Calculated properties

Formula & Symmetry & System & Method & Remark & Formation energy with Fermi level at valence band top (charge +3) [eV] & Formation energy with Fermi level at valence band top (charge +2) [eV] & Formation energy with Fermi level at valence band top (charge +1) [eV] & Formation energy with Fermi level at valence band top (charge 0) [eV] & Formation energy with Fermi level at valence band top (charge -1) [eV] & Formation energy with Fermi level at valence band top (charge -2) [eV] \\
\hline
cubic MgZn3Se4 & P-43m, No. 215 & tin substituting for selenium (Sn_Se), ordered phase of the alloy, optimal growth conditions for incorporation, chemical potentials of 0 eV (Sn) and -1.7 eV (Se) relative to their elemental references & r²SCAN with HSE06 band edges & not checked against measurements & -0.03 & 0.66 & 1.46 & 2.57 & 4.39 & 7.19 \\